Relaxed structures from a DFT study of AlH(hfac) adsorbed on Al/Cu-terminated θ-CuAl2(101)

They can include metastable forms and reference structures, such as a clean host or a free molecule. Learned potentials proposed many of the starting structures, and made any amorphous part.

A slab (Al65C5Cu32F6H2O2), relaxed in rev-vdW-DF2 with the first 40 atoms held:
112
Lattice="14.366 0 0 -5.9777 13.0633 0 0 0 25" pbc="T T F"
Al 4.841 0.175 6
Al 9.481 1.808 6
Al -0.245 3.441 6
Al 4.395 5.074 6
Al 9.035 6.707 6
Al -0.691 8.339 6
Al 3.949 9.972 6
Al 8.589 11.605 6
Cu 0.677 1.055 6.348
Cu 5.317 2.688 6.348
Cu 9.958 4.321 6.348
Cu 0.232 5.954 6.348
Cu 4.872 7.587 6.348
Cu 9.512 9.22 6.348
Cu -0.214 10.852 6.348
Cu 4.426 12.485 6.348
Al 12.49 0.901 6.696
Al 2.764 2.534 6.696
Al 7.404 4.167 6.696
Al -2.322 5.8 6.696
Al 2.318 7.433 6.696
Al 6.958 9.066 6.696
Al -2.768 10.699 6.696
Al 1.872 12.332 6.696
Al 7.045 1.556 7.896
Al 11.685 3.189 7.896
Al 1.959 4.822 7.896
Al 6.599 6.455 7.896
Al -3.127 8.088 7.896
Al 1.513 9.721 7.896
Al 6.153 11.353 7.896
Al -3.573 12.986 7.896
Cu 4.492 1.402 8.244
Cu 9.132 3.035 8.244
Cu -0.594 4.668 8.244
Cu 4.046 6.301 8.244
Cu 8.686 7.934 8.244
Cu -1.04 9.567 8.244
Cu 3.6 11.2 8.244
Cu 8.24 12.833 8.244
Al 10.046 0.634 8.624
Al 0.32 2.28 8.596
Al 4.949 3.92 8.577
Al 9.581 5.54 8.596
Al -0.151 7.173 8.583
Al 4.475 8.804 8.576
Al 9.132 10.456 8.591
Al -0.565 12.076 8.569
Al 12.491 0.879 9.748
Al 6.926 9.006 9.685
Al 2.759 2.487 9.751
Al 7.384 4.109 9.764
Al -2.352 5.768 9.766
Al 2.288 7.37 9.757
Al -2.791 10.656 9.759
Al 1.848 12.278 9.768
Cu 3.653 0.112 10.142
Cu -1.466 3.393 10.128
Cu 7.825 6.63 10.145
Cu -1.929 8.269 10.145
Cu 2.73 9.887 10.144
Cu 8.288 1.726 10.15
Cu 3.181 4.981 10.15
Cu 7.412 11.543 10.245
Al 5.744 1.533 10.508
Al 10.353 3.194 10.489
Al 0.635 4.799 10.503
Al 5.276 6.371 10.494
Al 0.185 9.687 10.507
Al 4.793 11.356 10.521
Al -4.868 12.936 10.501
Al 9.802 8.197 10.589
Al 0.194 2.237 11.598
Al 9.509 5.512 11.646
Al 4.371 8.666 11.615
Al -0.585 12.037 11.616
Al 9.989 0.617 11.72
Al 4.857 3.817 11.688
Al -0.238 7.105 11.657
Cu 6.427 10.04 11.882
Cu 7.471 0.349 12.046
Cu 12.041 2.044 11.997
Cu 2.347 3.566 12.009
Cu 6.98 5.218 12.03
Cu -2.781 6.915 12.03
Cu 1.867 8.495 12.03
Al 8.954 10.568 12.047
Cu -3.048 11.802 11.997
Al 6.941 7.705 12.323
Al -2.828 9.403 12.328
Al 6.605 12.751 12.342
Al 7.416 2.844 12.357
Al 12.033 4.523 12.36
Al 2.312 6.102 12.352
Al 1.9 11.01 12.353
Al 2.526 1.175 12.565
O 8.734 11.411 13.804
C 7.581 12.211 14.174
O 1.845 0.649 14.324
Al -3.876 11.851 14.251
F 6.367 10.18 14.61
C 13.876 0.421 14.861
C 0.675 1.087 14.92
F 1.428 3.341 15.06
C 6.703 11.393 15.121
H 13.036 0.871 15.392
F 5.543 12.055 15.38
H -3.391 11.302 15.651
C 0.859 2.324 15.763
F -0.312 2.778 16.259
F 7.305 11.148 16.312
F 1.685 2.07 16.81

A slab (Al65C5Cu32F6H2O2), relaxed in rev-vdW-DF2 with the first 40 atoms held:
112
Lattice="14.366 0 0 -5.9777 13.0633 0 0 0 25" pbc="T T F"
Al 4.841 0.175 6
Al 9.481 1.808 6
Al -0.245 3.441 6
Al 4.395 5.074 6
Al 9.035 6.707 6
Al -0.691 8.339 6
Al 3.949 9.972 6
Al 8.589 11.605 6
Cu 0.677 1.055 6.348
Cu 5.317 2.688 6.348
Cu 9.958 4.321 6.348
Cu 0.232 5.954 6.348
Cu 4.872 7.587 6.348
Cu 9.512 9.22 6.348
Cu -0.214 10.852 6.348
Cu 4.426 12.485 6.348
Al 12.49 0.901 6.696
Al 2.764 2.534 6.696
Al 7.404 4.167 6.696
Al -2.322 5.8 6.696
Al 2.318 7.433 6.696
Al 6.958 9.066 6.696
Al -2.768 10.699 6.696
Al 1.872 12.332 6.696
Al 7.045 1.556 7.896
Al 11.685 3.189 7.896
Al 1.959 4.822 7.896
Al 6.599 6.455 7.896
Al -3.127 8.088 7.896
Al 1.513 9.721 7.896
Al 6.153 11.353 7.896
Al -3.573 12.986 7.896
Cu 4.492 1.402 8.244
Cu 9.132 3.035 8.244
Cu -0.594 4.668 8.244
Cu 4.046 6.301 8.244
Cu 8.686 7.934 8.244
Cu -1.04 9.567 8.244
Cu 3.6 11.2 8.244
Cu 8.24 12.833 8.244
Al 10.058 0.653 8.592
Al 0.303 2.283 8.585
Al 4.944 3.901 8.593
Al 9.592 5.54 8.584
Al -0.115 7.169 8.602
Al 4.478 8.818 8.589
Al 9.146 10.448 8.577
Al -0.581 12.067 8.61
Al 6.921 9.039 9.746
Al 1.865 12.315 9.701
Al 12.485 0.85 9.772
Al 2.74 2.477 9.768
Al 7.381 4.137 9.755
Al -2.341 5.735 9.766
Al 2.305 7.41 9.844
Al -2.789 10.64 9.765
Cu 3.636 0.094 10.144
Cu 8.277 1.756 10.13
Cu 3.187 4.999 10.136
Cu 7.82 6.631 10.122
Cu -1.902 8.251 10.141
Cu 7.388 11.535 10.147
Cu -1.462 3.348 10.154
Cu 2.76 9.891 10.251
Al 5.699 1.584 10.486
Al 10.366 3.151 10.509
Al 0.626 4.752 10.471
Al 9.919 8.043 10.504
Al 0.195 9.656 10.542
Al 4.828 11.293 10.512
Al -4.89 12.958 10.506
Al 5.232 6.513 10.575
Al 9.934 0.578 11.641
Al -0.237 7.063 11.621
Al 9.118 10.385 11.611
Al 0.228 2.199 11.668
Al 4.869 3.893 11.662
Al 9.502 5.472 11.657
Al -0.649 12.039 11.652
Al 4.459 8.786 11.806
Cu 7.386 0.418 11.96
Cu 12.067 1.959 12.046
Cu 2.342 3.583 12.029
Cu 6.975 5.282 12.027
Cu -2.757 6.863 12.031
Cu -3.165 11.769 12.033
Cu 6.626 10.195 12.062
Cu 1.81 8.49 12.185
Al 7.395 2.896 12.342
Al 2.212 6.033 12.316
Al 7.122 7.798 12.284
Al 1.892 11.136 12.275
Al 2.765 1.204 12.354
Al 12.033 4.473 12.363
Al -2.751 9.37 12.357
Al 6.436 12.619 12.378
O 4.157 9.088 13.631
C 2.737 9.096 13.954
Al 5.527 10.188 14.263
C 2.276 10.468 14.373
H 1.23 10.521 14.695
F 3.029 6.887 14.866
C 3.112 11.463 14.887
O 4.403 11.508 14.852
F 9.034 0.78 15.098
C 2.541 8.138 15.119
F 1.231 8.009 15.437
F 1.162 12.783 15.381
H 6.355 9.686 15.516
C 2.501 12.699 15.559
F 3.189 8.562 16.245
F 2.738 12.638 16.889

A slab (Al65C5Cu32F6H2O2), relaxed in rev-vdW-DF2 with the first 40 atoms held:
112
Lattice="14.366 0 0 -5.9777 13.0633 0 0 0 25" pbc="T T F"
Al 4.841 0.175 6
Al 9.481 1.808 6
Al -0.245 3.441 6
Al 4.395 5.074 6
Al 9.035 6.707 6
Al -0.691 8.339 6
Al 3.949 9.972 6
Al 8.589 11.605 6
Cu 0.677 1.055 6.348
Cu 5.317 2.688 6.348
Cu 9.958 4.321 6.348
Cu 0.232 5.954 6.348
Cu 4.872 7.587 6.348
Cu 9.512 9.22 6.348
Cu -0.214 10.852 6.348
Cu 4.426 12.485 6.348
Al 12.49 0.901 6.696
Al 2.764 2.534 6.696
Al 7.404 4.167 6.696
Al -2.322 5.8 6.696
Al 2.318 7.433 6.696
Al 6.958 9.066 6.696
Al -2.768 10.699 6.696
Al 1.872 12.332 6.696
Al 7.045 1.556 7.896
Al 11.685 3.189 7.896
Al 1.959 4.822 7.896
Al 6.599 6.455 7.896
Al -3.127 8.088 7.896
Al 1.513 9.721 7.896
Al 6.153 11.353 7.896
Al -3.573 12.986 7.896
Cu 4.492 1.402 8.244
Cu 9.132 3.035 8.244
Cu -0.594 4.668 8.244
Cu 4.046 6.301 8.244
Cu 8.686 7.934 8.244
Cu -1.04 9.567 8.244
Cu 3.6 11.2 8.244
Cu 8.24 12.833 8.244
Al 10.033 0.647 8.582
Al 0.293 2.275 8.577
Al 4.928 3.914 8.586
Al 9.568 5.548 8.597
Al -0.14 7.167 8.595
Al 4.515 8.823 8.582
Al 9.162 10.451 8.577
Al -0.579 12.076 8.595
Al 2.734 2.463 9.722
Al 7.38 4.093 9.736
Al 6.951 9.038 9.723
Al 12.465 0.861 9.754
Al -2.355 5.749 9.76
Al 2.305 7.428 9.755
Al -2.786 10.648 9.764
Al 1.868 12.284 9.758
Cu 3.634 0.087 10.141
Cu -1.466 3.362 10.148
Cu -1.917 8.258 10.135
Cu 7.395 11.551 10.115
Cu 8.275 1.717 10.153
Cu 3.185 5.021 10.189
Cu 7.798 6.649 10.192
Cu 2.759 9.894 10.162
Al 5.732 1.489 10.504
Al 10.343 3.162 10.518
Al 0.606 4.779 10.517
Al 9.908 8.06 10.513
Al 0.162 9.707 10.482
Al 4.831 11.32 10.515
Al -4.892 12.958 10.499
Al 5.191 6.54 10.56
Al 4.886 3.819 11.592
Al -0.246 7.107 11.629
Al 9.086 10.387 11.64
Al 9.966 0.575 11.663
Al 0.21 2.19 11.658
Al 9.507 5.489 11.666
Al -0.672 12.022 11.675
Cu 2.32 3.558 11.943
Al 4.373 8.868 11.886
Cu 6.595 10.159 11.927
Cu 7.44 0.322 12.042
Cu 12.057 1.985 12.036
Cu 6.983 5.2 11.963
Cu -2.756 6.88 12.036
Cu 1.783 8.542 12.01
Cu -3.187 11.771 12.036
Al 2.749 1.194 12.347
Al 2.323 6.129 12.301
Al 6.542 12.664 12.329
Al 7.385 2.828 12.354
Al 12.029 4.488 12.352
Al 6.814 7.731 12.417
Al -2.768 9.378 12.353
Al 1.835 10.992 12.354
O 4.426 8.59 13.798
O 2.913 6.358 14.086
C 5.576 7.811 14.224
Al 2.659 8.253 14.241
C 4.044 5.853 14.723
C 5.226 6.493 14.779
F 3.036 3.698 14.861
F 6.591 9.877 14.907
H 6.017 6.001 15.35
C 6.316 8.611 15.295
C 3.76 4.626 15.547
F 7.5 8.005 15.595
H 2.217 8.604 15.716
F 4.894 4.026 15.972
F 5.612 8.709 16.455
F 3.023 4.943 16.644
